Crystal; Symmetry; Method; Result
Hf2Si3C5; Imm2; DFT (r2SCAN); formation energy per atom -0.25 eV atom⁻¹
Sr₂IrAuC; #123; MACE-MPA-0 (machine-learned potential); "G_VRH 26.74 GPa; E_Hill 70.12 GPa; single-crystal elastic constant C11 98.60 GPa; single-crystal elastic constant C12 23.07 GPa; single-crystal elastic constant C13 20.35 GPa; single-crystal elastic constant C33 289.3 GPa"